Computed values

Calculations on the (001) surface of W4Mo5Se20S10 [C2] with HSE06, as a correction to r2SCAN+rVV10 yield an ionisation energy by HSE06 at the most stable face of 5.82 eV and an electron affinity by HSE06 of 3.89 eV.